Calculated properties

Compound & Space group & System & Theory & Remark & Formation energy E$_f$ [eV] \\
\hline
ordered In$_{0.125}$Ga$_{0.625}$Al$_{0.25}$P & Pm & neutral indium-on-gallium antisite defect (site 4 of 5), 32-atom simulation cell, with respect to the elemental phases & PBEsol & - & 0.58 \\
RhPt$_5$Zn$_6$ & P2/m & neutral missing zinc atom (next to 7 Pt, 1 Rh and 4 Zn), 24-atom simulation cell, with respect to the elemental phases & PET-OMAD-S (machine-learned potential) & - & 2.24 \\
BaNi$_2$Sn$_2$O$_7$ & I4/mmm & neutral missing oxygen atom (3-fold site), 24-atom simulation cell, with respect to the elemental phases & PBEsol & not the ground state & 3.68 \\
MgY$_2$ScC & P4/mmm & neutral magnesium-on-yttrium antisite defect, 40-atom simulation cell, with respect to the elemental phases & r2SCAN-L & doubtful: it includes the strain energy of another functional's geometry & 1.17 \\